## BaNb₇O₉ [P4/mmm]
r2SCAN, for the best-conducting or the mean polarisation results
remark: above a zero of ε1 at 0.63 eV that is too damped to count
Epl of the lowest plasmon mode (best-conducting or average polarization): 13.33 eV

## Sn2OF5 [C2/m]
r2SCAN meta-GGA results
theoretical Kane energy at the minimum direct band gap: 2.22 eV

## LiSr₂ReN₄ [P2₁/m]
r2SCAN+rVV10 results
theoretical density: 6.00 g/cm³
E_hull (compound itself excluded from the hull): -163 meV/atom
cohesive energy (E_coh): 5.15 eV/atom

## chalcopyrite CuAlSe₂, temperature: 300, mass of: Al, mass: 69.7
Boltzmann equation in r2SCAN, with Al's mass set to 69.7 results
directionally averaged κL at 300 K from the r2SCAN phonon BTE with one element's mass altered: 7.13 W/m·K
largest eigenvalue of κ_lat (r2SCAN, phonon BTE, T = 300 K, one element's mass altered): 7.69 W/m·K
minimum over directions of the lattice thermal conductivity κl at 300 K from r2SCAN Boltzmann transport with mass substitution on one element: 6.85 W/m·K
lattice thermal conductivity anisotropy κ_max/κ_min at 300 K with one element's mass changed (BTE, r2SCAN): 1.12
κ_lat (avg., isotopically pure, 300 K, r2SCAN-BTE, mass of one element modified): 7.18 W/m·K
mean relative phonon linewidth at 300 K (BTE, r2SCAN, one element's mass changed): 1.78 %